{"compound": "PtNiGe₂(010) surface", "space_group": "Pmc2₁", "system": "12.1 Å film", "method": "PBEsol", "remark": "doubtful: it includes the strain energy of another functional's geometry", "surface energy [J/m2]": 1.98}
{"compound": "post-perovskite calcium iridate", "method": "LDA", "remark": "doubtful", "largest spin moment on one atom [μB]": 0.001}
{"compound": "Hf₃CN₂", "space_group": "C2/c", "system": "fluorine incorporated on the nitrogen sublattice (site 1 of 2), 1 in 12", "method": "r²SCAN", "density of states within about 0.4 eV of the Fermi level [states/eV per atom]": 0.239}
{"compound": "WMo₃N₄", "space_group": "P-3m1", "method": "PBE", "lattice constant a [Å]": 2.859, "lattice constant c [Å]": 11.47}
{"compound": "germanium(IV) oxide(001) surface", "space_group": "I4₁/amd", "system": "6.8 Å film", "method": "RPBE", "work function [eV]": 6.47, "measured": "GeO2 (rutile, P42/mnm): work function 5.5 eV"}
{"compound": "Cs₄Pb₄BrCl₁₁", "space_group": "Pm", "method": "PET-OMAD-S+D3(BJ) (machine-learned potential)", "formation energy [eV/atom]": -1.63}
{"compound": "cubic gallium(III) antimonide", "method": "PET-OMAD-S (machine-learned potential)", "bulk modulus [GPa]": 48, "measured": "bulk modulus 56.5 GPa"}
{"compound": "calcium difluoride", "space_group": "Fm-3m", "system": "selenium incorporated on the fluorine sublattice, 1 in 16", "method": "SevenNet-l3i5 (machine-learned potential)", "substitution energy [eV]": 7.25}